Computed values

[PW6B95-D3(BJ)//ωB97X-D3(BJ)] NbF₅···CH₃C(O)OH reactant complex on the gas-phase protonolysis pathway to Nb(CH₃C(O)O)F₄ + HF, singlet (remark: not checked against measurements): relative enthalpy at 298 K (vs. separated reactants) = -101.9 kJ/mol